carbon substituting for silicon with added hydrogen close to the interface of SiO₂ with the (0001) and (000-1) faces of 4H-SiC, in the 4H-SiC, 1.4 Å away from interface 2 with SiO₂, C face (000-1)
functional: r²SCAN
remark: one site in one model; one charge is only metastable; includes a wider rearrangement of the stack; its depth differs with its charge; the same calculation in HSE06 missed its lab check
thermodynamic transition level ε(+3/+1) relative to the 4H-SiC valence band maximum: -0.07 eV
thermodynamic transition level ε(+2/+1) relative to the 4H-SiC valence band maximum: -0.89 eV

C dangling bond (backed by three Si) with added OH near the interface of Al2O3 on 4H-SiC(0001), in the 4H-SiC, 1.1 Å away from interface 2 with Al₂O₃, C face (000-1)
functional: HISS
remark: one site in one model; one charge is only metastable; a lower structure may be missing; the passivant also bonds to other atoms; the passivant doesn't stay bonded at the defect; the defect moves or rebonds away from this site; its depth differs with its charge; the same calculation in HSE06 missed its lab check
thermodynamic transition level ε(+2/+1) relative to the 4H-SiC valence band maximum: -0.20 eV